Cs2MnSnTe4 (Fddd), (001) surface, 6.3 Å film by PBEsol -> magnetic moment 0.62 μB/atom
U4Sb4BiAs3 (I-42m) by PBEsol -> formation energy -0.22 eV/atom
Y4Cu3AgSe8 (P3m1) by HSE06 -> volume 24.1 Å³/atom
MgZn3STe3 (Amm2) by PBEsol -> formation energy -0.51 eV/atom
TiAuZn2 (110) (F-43m), t_film = 4.4 Å by HSE06 -> density of states within about 0.2 eV of the Fermi level 0.734 states/eV per atom
BaO6Br2 (110) (C2/c), t_film = 12.3 Å by optPBE-vdW (remark: doubtful: it includes the strain energy of another functional's geometry) -> surface energy 0.39 J/m2
HfTaN (100) (P4/nmm), t_film = 4.9 Å by r2SCAN -> surface energy 2.68 J/m2
V4Co3Ru (Im-3m) by r2SCAN -> density 8.043 g/cm³, mean distance to the nearest neighbour 2.528 Å, lattice constant a 5.837 Å, mean distance from Ru to its 8 nearest neighbours 2.528 Å, mean distance from Co to its 8 nearest neighbours 2.528 Å